Compound	Symmetry	Theory	Result
Cu$_{2}$NiSc	I4/mmm, #139	r²SCAN	phonon-limited resistivity at 300 K along the most conductive direction (r2SCAN, with any spin-orbit correction) 9.86 micro-ohm cm
Ba$_{2}$B$_{4}$Se$_{13}$	P2$_{1}$/c, #14	r²SCAN	magnetic moment per atom 0.00 μ_B/atom
GaAg$_{2}$BSe$_{4}$	I-4, #82	r²SCAN	lattice thermal conductivity along the most conductive direction at 300 K (BTE, r2SCAN) 0.76 W/m·K
Pb$_{3}$Co$_{2}$La$_{9}$	P-3m1, #164	r²SCAN	density 7.60 g/cm^3; signed distance to the hull of all other phases (positive above) 22 meV per atom; cohesive energy E$_{c}$ 4.26 eV atom⁻¹; DOS at the Fermi level 0.79 per eV per atom